Calculated properties

Formula & Symmetry & System & Method & Remark & Result \\
\hline
transition state of the gas-phase protolysis Rh(Me-amd)(CO)2 + N2H4 → Rh(NH2NH)(CO)2 + HMe-amd & - & singlet path; HMe-amd: N,N'-dimethylacetamidine, Me-amd: N,N'-dimethylacetamidinate & ωB97X-D3(BJ) & - & magnitude of the imaginary frequency 1075 cm-1; total Hirshfeld charge on the first reactant's atoms 0.03 e \\
InP & F-43m & As on P's site at the P core of the 90° Shockley partial, Burgers vector 1/6⟨112⟩, line along ⟨110⟩, glide plane (111), core structure: glide set, with the double-period reconstruction, one defect per 16.7 Å of line & r2SCAN & this method missed its lab check in Si & binding energy to the dislocation (positive if they attract, charge 0) 0.10 eV \\
WO$_2$/WSi$_2$(112) adsorption system (tetragonal phase, Si-terminated, 16.9 Si/nm² preadsorbed) & - & periodic surface cell of 1.24 square nanometres & optB88-vdW//rev-vdW-DF2 & the same calculation in rev-vdW-DF2 missed its lab check on clean surfaces; the surface itself rearranges; an adsorbed state may be short-lived; the layer has a lower arrangement that the search missed & adsorption energy (negative if bound) -4.78 eV \\
cubic barium fluoride (BaF$_2$) & Fm$\bar{3}$m, cubic & fluorite phase, (111)[11$\bar{2}$] shear deformation with the remaining strain components free to relax & PBEsol & - & true shear stress (at 1.4% shear strain) 0.36 GPa; true shear stress (at 3.5% shear strain) 0.90 GPa; true shear stress (at 7% shear strain) 1.80 GPa; true shear stress (at 10.5% shear strain) 2.70 GPa; true shear stress (at 14% shear strain) 3.60 GPa; true shear stress (at 17.5% shear strain) 4.50 GPa \\
initially bare bixbyite Y$_2$O$_3$(111) surface at an adsorbed HBr coverage of 3.1 nm⁻² & - & in-plane supercell area: 1.94 nm2 & r2SCAN+rVV10 & a rebuilt layer, which a real surface needn't reach & mean Bader charge before the modification (surface Y bonded to 1 Br of the added atoms) 2.19 e; mean Bader charge after the modification (surface Y bonded to 1 Br of the added atoms) 2.21 e; mean length of the intact back bonds to O before the modification (surface Y bonded to 1 Br of the added atoms) 2.260 Å; mean length of the intact back bonds to O after the modification (surface Y bonded to 1 Br of the added atoms) 2.304 Å \\
wz-Zn$_{0.67}$Mg$_{0.33}$O alloyed with Se at an anion fraction of 2.08% & - & zero stress, one Zn$_{32}$Mg$_{16}$O$_{47}$Se SQS supercell, best unconstrained minimum-energy path found for switching 48 f.u. & r2SCAN & not checked against measurements & switching barrier 58.0 meV per formula unit \\
a shorted capacitor of polar (Pca21) ZrO2 (001) between Au(111) electrodes & - & 8 cation planes thick, fcc Au strained to fit the film, abrupt single-domain model, polarization counted from cubic fluorite & r2SCAN+rVV10 & the same calculation in HSE06 missed its lab check; an electrode reconstructed & electron barrier (interface that the polarization points away from) 2.65 eV; electron barrier (interface that the polarization points toward) 2.85 eV; hole barrier (interface that the polarization points away from) 1.82 eV; hole barrier (interface that the polarization points toward) 1.63 eV \\
first-order saddle point for N diffusion into the stepped Rh(211) surface & - & θ_N = 1.4 atoms/nm², between the lowest energy minima in the depth ranges 0–2.15 Å and 2.15–4.3 Å & rev-vdW-DF2 & - & vibrational frequency of N in the fixed host (lower of two modes across the path) 625 cm⁻¹; vibrational frequency of N in the fixed host (higher of two modes across the path) 750 cm⁻¹ \\
β-Si3N4(0001) with 6.0 NH2 and 6.0 NH per nm² & - & reaction Si-N-H* + WF6 → Si-N-WF5* + HF (next cycle's ligand exchange; following N-H* + SiCl4 → N-SiCl3* + HCl and then N-SiCl3* + NH3 → N-SiCl2(NH2)* + HCl and then N-SiCl2(NH2)* + NH3 → N-SiCl(NH2)2* + HCl and then N-SiCl(NH2)2* + NH3 → N-Si(NH2)3* + HCl; the grafted Si is bonded to one NH of the surface), 1.50 nm² cell & rev-vdW-DF2//r2SCAN+rVV10 & r2SCAN+rVV10 missed its lab check on barriers & activation barrier (from the adsorbed state) 1.02 eV; transition-state energy (relative to the separated reactants) 0.13 eV; reverse barrier (from the adsorbed products) 0.51 eV; overall barrier (largest rise from any state to a later one, desorption included) 1.02 eV \\
amorphous ZrF$_4$ model & - & reaction ZrH2* + F* + H2(g) → ZrH3* + HF(g) at a top Zr atom (originally bonded to 6 F), in-plane supercell area: 1.39 nm2 & r2SCAN+rVV10 & not checked against measurements; one site of one small amorphous model & reaction energy of the ligand's uptake 1.97 eV \\
amorphous indium zinc oxide with an atomic In:Zn ratio of 5:1 & - & In atom (bonded to 5 O and 1 H; to 5 O without the defect; 2.40 Å from the defect) at an O vacancy holding one H (charge +1; as H on metal; the missing O was bonded to 4 In; nearest metals In at 2.1 Å, In at 2.2 Å, In at 2.2 Å, In at 2.4 Å and In at 3.8 Å) & r2SCAN & not checked against measurements; a learned potential made the glass; includes a lasting rearrangement of the glass; without the cell's charged background, about 0.2 eV higher per unit of positive charge; with the core hole its sign may differ & initial-state In 1s binding-energy shift (relative to its element's mean in the defect-free film) 0.22 eV; initial-state In 1s binding-energy shift (relative to the same atom without the defect) 0.19 eV \\
monoclinic zirconium dioxide & P2$_1$/c, monoclinic & Zr-site Nb adjacent to H at an interstitial site (Nb$_\text{Zr}$–H$_\text{i}$), charge +1, spin 1/2, about C1 symmetry, nucleus: Zr with 7 O at 2.05 to 2.28 Å, 3.43 Å from the atom with the most spin & DD-PBE0 on HSE06 geometries & hardly checked against measurements for such a metal; the isotropic part is numerically unsure by about 3 MHz; the isotropic part lacks core polarization & isotropic ⁹¹Zr hyperfine coupling a -5.00 MHz \\
gas-phase silylation Ti(CH3)2Cp2 + SiH4 → Ti(SiH3)(CH3)Cp2 + CH4 & - & - & ωB97X-D3(BJ) & - & Ti-Si distance (new bond in the first product) 2.49 Å; Ti-Si Mayer bond order (new bond in the first product) 0.83; Hirshfeld charge on the Ti in the first product 0.23 e; H-C distance (new bond in the second product) 1.10 Å; H-C Mayer bond order (new bond in the second product) 1.00 \\
α-Al$_2$O$_3$ (0001) (hydroxylated, bridging OH: 15.3 nm⁻²) & - & N atom (in C2H7NSi; bonded to 2 C and Si; accepting an H bond from O) of the adsorbed product of the step O-H* + O-SiH(NMe2)2* → (O)2SiH(NMe2)* + HNMe2 (earlier: SiH(NMe2)3 binds at O-H and loses NMe2 as HNMe2), surface coverage 0.73 nm⁻² & PBEsol ΔSCF on r2SCAN+rVV10 geometries & its lab check passed, but had no case like this; the product may have lower forms & core-level N 1s binding energy (from the vacuum level of the adsorbate-free surface, calibrated to one measured line) 402.62 eV \\
zinc-blende aluminum antimonide & - & Sb-site H (H$_\text{Sb}$), uncharged defect, hydrogen relaxed away from the ideal site, effectively an interstitial with an adjacent vacancy & r2SCAN + T-matrix and Boltzmann transport & this method missed its lab check; rough, as an atom is too loosely held to be harmonic & threshold defect concentration (lowering the lattice thermal conductivity at 300 K by 10%) 1e+18 cm⁻³; threshold defect concentration (lowering the lattice thermal conductivity at 300 K by 50%) 1.3e+19 cm⁻³ \\
amorphous InGaZnO$_4$ with 6.9 × 10¹⁴ OH groups/cm² & - & reaction O-H* + O-TiCl3* → (O)2TiCl2* + HCl (later ligand exchange; following O-H* + TiCl4 → O-TiCl3* + HCl; the grafted Ti is bonded to one O and one OH of the surface), computational cell spanning 1.16 nm^2 & transition-state theory on r2SCAN+rVV10 & this method missed its lab check on barriers; one patch of a glass that a learned potential made; the products lie above the transition state & log10 of the rate constant of crossing the barrier in s⁻¹ (100 °C) 3.8; log10 of the rate constant of crossing the barrier in s⁻¹ (200 °C) 5.7; log10 of the rate constant of crossing the barrier in s⁻¹ (300 °C) 6.9; log10 of the rate constant of crossing the barrier in s⁻¹ (400 °C) 7.8 \\
cubic rocksalt (B1) AlN with zinc and molybdenum substituting 25% and 8.33% of the cations, respectively & - & cell and ions relaxed to zero stress, single Al$_{32}$Zn$_{12}$Mo$_4$N$_{48}$ SQS cell & r2SCAN+rVV10 & - & effective coordination number of N 5.6; mean bond length of N 2.051 Å \\
amorphous SiO2 with 4.1 OH per nm² & - & C atom (in a molecule with no bond to the surface; bonded to 2 H, N and C) of intact adsorbed HNEtMe, coverage 0.69 per nm² & PBEsol ΔSCF on r2SCAN+rVV10 geometries & its lab check passed, but had no case like this; one small patch, and a learned potential made the glass; the surface is metastable, as it has a lower form; at best metastable, as a reacted form is lower & core-level C 1s binding energy (from the vacuum level of the adsorbate-free surface, calibrated to one measured line) 291.42 eV \\
the reaction AlH(CH3)2Cl* → Al(CH3)2Cl* + H* on Al/Ru-terminated RuAl(110) & - & - & harmonic transition-state theory on RPBE//rev-vdW-DF2 & the saddle is mainly another motion than the bond's breaking; further bonds break past the saddle & log10 of the forward rate constant in s⁻¹ (200 °C) 12.7; log10 of the forward rate constant in s⁻¹ (300 °C) 12.7; log10 of the forward rate constant in s⁻¹ (400 °C) 12.7; log10 of the backward rate constant in s⁻¹ (300 °C, per site at unit coverages) 7.2 \\
monoclinic HfO2 & P21/c & Mg on Hf's site next to Ta on Hf's site, charge -1, atom: O with 1 Ta at 1.99 Å, 1 Hf at 2.03 Å and 1 Mg at 2.04 Å, 2.0 Å from the defect & PBEsol ΔSCF on r2SCAN geometries & such values missed their lab check & core-level O 1s binding-energy shift (relative to the same site in the perfect crystal) -0.29 eV; core-level O 1s binding-energy shift (relative to the mean over O's sites in the perfect crystal) -0.53 eV \\
unmodified aluminum (111) & - & ordered monolayer of the alcohol C18H38O (R-OH → RO* + ½ H2, R = octadecyl), 3.63 × 10¹⁴ molecules/cm², 1 per cell & rev-vdW-DF2 & not checked against measurements & work function of the uncoated surface 4.27 eV \\
triclinic ordered GeSe$_{0.25}$S$_{0.75}$ & P$\bar{1}$, triclinic & Se-site Sb (Sb$_\text{Se}$), alloy with an ordered atomic arrangement & r2SCAN+rVV10 & this charge state isn't settled & Bader charge of the Sb atom (defect charge +1) 0.20 e \\
Au monomer at an A step (square microfacet) on Hf(0001) & - & - & transition-state theory on RPBE with PBEsol's prefactor & the same calculation in r2SCAN+rVV10 missed its lab check on barriers; the slab's magnetism may be an artefact & rate per path of hopping on the terrace (25 °C) 1.2e+08 s⁻¹; rate per path of hopping on the terrace (100 °C) 8.1e+08 s⁻¹; rate per path of hopping on the terrace (250 °C) 6.9e+09 s⁻¹; rate per path of hopping on the terrace (400 °C) 2.3e+10 s⁻¹ \\
cubic carbon (C) & Fd$\bar{3}$m, cubic & substitutional Al adjacent to substitutional Mg (Al$_\text{C}$–Mg$_\text{C}$), charge 0, spin 1/2, about Cs symmetry, nucleus: C with 4 C at 1.53 to 1.55 Å, 2.43 Å from the atom with the most spin, mean of 4 alike & HSE06 & - & isotropic ¹³C hyperfine coupling a 10.9 MHz; axial ¹³C hyperfine coupling b (A∥ = a + 2b) 3.11 MHz; net spin on the atom (in its Voronoi cell) 0.021 electrons; net s spin on the atom (in its PAW sphere) 0.002 electrons; net p spin on the atom (in its PAW sphere) 0.015 electrons \\
gaseous W(CO)3(thf) & - & name: tricarbonyl(tetrahydrofuran)tungsten & ωB97M-V//ωB97X-D3(BJ) & not checked against measurements & adiabatic ionization energy 6.57 eV \\
amorphous mixed oxide of indium, gallium and zinc in the atomic proportions 4:1:1 & - & O atom (bonded to 4 In; 3.44 Å from the defect) at an O vacancy (charge 0; the missing O was bonded to 3 In and 2 Zn; nearest metals In at 1.5 Å, In at 2.3 Å, In at 2.4 Å, Zn at 2.4 Å and Zn at 2.5 Å) & HSE06 on r2SCAN geometries & such values missed their lab check; a learned potential made the glass & quadrupole coupling C_Q of ¹⁷O 2.56 MHz \\
cubic lanthana & Ia$\bar{3}$, cubic & La-site As (As$_\text{La}$), Wyckoff 8a site with 6 O neighbours, mean distance 2.45 Å, under the most favourable growth conditions, Δμ_As = -0.09 eV and Δμ_La = -5.16 eV relative to the elemental phases & r2SCAN with HSE06 band edges & not checked against measurements & formation energy with Fermi level at valence band top (charge +2) -2.23 eV; formation energy with Fermi level at valence band top (charge +1) 0.35 eV; formation energy with Fermi level at valence band top (charge 0) 1.62 eV; formation energy with Fermi level in mid gap 1.62 eV \\
gaseous (SiF3)2O & - & name: hexafluorodisiloxane & binary-encounter-Bethe (BEB) theory on G0W0 levels//ωB97X-D3(BJ) & not checked against measurements & total electron-impact ionization cross section at 200 eV 11.0 Å²; total electron-impact ionization cross section at 500 eV 7.31 Å²; total electron-impact ionization cross section at 1000 eV 4.66 Å² \\
Ni(CO)* dissociation to Ni* + CO* on the Al/Ni-terminated (110) surface of NiAl with a precoverage of 4.3 Al(CH$_3$) per nm² & - & periodic surface cell of 0.94 square nanometres & harmonic transition-state theory on r2SCAN+rVV10//rev-vdW-DF2 & the same calculation in rev-vdW-DF2 missed its lab check on clean surfaces' barriers; the barrier may be too high, as the path starts above the reactants' lowest state & log10 of the forward rate constant in s⁻¹ (200 °C) -8.2; log10 of the forward rate constant in s⁻¹ (300 °C) -4.5; log10 of the forward rate constant in s⁻¹ (400 °C) -1.9; log10 of the backward rate constant in s⁻¹ (300 °C, per site at unit coverages) 1.5 \\
tetragonal titanium trialuminide (Al$_3$Ti) & I4/mmm, tetragonal & N at an interstitial site adjacent to a vacant Al site (N$_\text{i}$–Va$_\text{Al}$), D0_22 phase, vacant Al 4d site & LAK + defect scattering theory & not checked against measurements & residual resistivity in the dilute limit (averaged over directions) 25.0 μΩ cm per at.% \\
cubic cobalt (Co) & Fm$\bar{3}$m, cubic & step running along the [011] direction on the (100) facet, no reconstruction, monolayer-high, from the (7 $\bar{1}$ 1) vicinal surface with 8.6 Å wide terraces & PBEsol & the same calculation in r2SCAN+rVV10 missed its lab check & step formation energy per period 211 meV; step formation energy per length 86.1 meV/Å \\
3C-silicon carbide & F$\bar{4}$3m, cubic & Si-site Al adjacent to a C-on-Si antisite (Al$_\text{Si}$–C$_\text{Si}$), 3C polytype, charge 0, spin 1/2, about Cs symmetry, nucleus: C with 4 Si at 1.88 to 1.89 Å, 2.98 Å from the atom with the most spin, mean of 2 alike & DD-PBE0 on HSE06 geometries & - & isotropic ¹³C hyperfine coupling a 7.67 MHz; axial ¹³C hyperfine coupling b (A∥ = a + 2b) 5.86 MHz; net spin on the atom (in its Voronoi cell) 0.052 electrons \\